Compound & Symmetry & System & Theory & Remark & Electron work function [eV] \\
\hline
(001)-oriented CrB-type calcium monosilicide surface & - & 3.9 Å film & PBE+rVV10L & - & 2.9 \\
rhombohedral ordered PtS0.5Te0.5 & R3m, #160 & free-standing 2D crystal, 4 layers & LDA & doubtful & 4.8 \\